{"formula": "ThCN", "sg": "C2/m", "xc": "r²SCAN+rVV10", "formation enthalpy [eV/atom]": -1.16}
{"formula": "Cs₂AuC₆", "sg": "#164", "case": "wavelength: 633, thickness: 10", "xc": "PBE, from the optical spectrum", "free-carrier plasma frequency ωp [eV]": 3.28}
{"formula": "Cu₃NiS₈", "sg": "#148", "xc": "DFT-r2SCAN", "net magnetic moment μ [μ_B/atom]": 0.10}
{"formula": "ThCoSi₂", "sg": "#63", "xc": "DFT-r2SCAN", "shear modulus [GPa]": 80, "modulus of elasticity in tension [GPa]": 203}
{"formula": "shandite-type Ni₃Pb₂Se₂", "xc": "DFT-r2SCAN", "remark": "the magnetic order is undecided", "net magnetic moment μ [μ_B/atom]": 0.04}
{"formula": "AlSnF5", "sg": "Imma", "xc": "r²SCAN+rVV10", "volume per atom [Å³ per atom]": 15.8}
{"formula": "Zr₆PdPb₂", "sg": "#189", "xc": "DFT-PBEsol", "crystallographic density Dx [g/cm3]": 8.99, "Fermi-level density of states [per eV per atom]": 0.94}
{"formula": "CdHfF₆", "sg": "#148", "xc": "DFT-r2SCAN", "calculated band-gap energy [eV]": 6.57}
{"formula": "LaInBi₂", "sg": "#63", "xc": "DFT-PBEsol", "phonon-limited resistivity along the most conductive direction at 300 K [μΩ cm]": 24.94, "ρ_max/ρ_min over crystal directions": 2.62, "phonon contribution to the electrical resistivity at 77 K (Ziman formula) [μΩ cm]": 7.01, "temperature coefficient of the phonon-limited resistivity at 300 K [% per K]": 0.341, "Drude relaxation time at 300 K [fs]": 10.5, "DFT-PBEsol intraband plasma frequency [eV]": 3.85}
{"formula": "Na₂AgBi", "sg": "#63", "case": "temperature: 600, doping: 19", "xc": "r²SCAN's bands with HSE06's correction to the gap (with spin-orbit coupling)", "calculated Eg with SOC (negative values indicate band overlap) [eV]": 0.64}
{"formula": "CaZn2O3", "sg": "Pmn21", "xc": "r²SCAN, averaged at 300 K", "avg. mh* [m_0]": 2.757}
{"formula": "BaTaO₃Br", "sg": "#36", "xc": "DFT-r2SCAN", "net magnetic moment μ [μ_B/atom]": 0.00}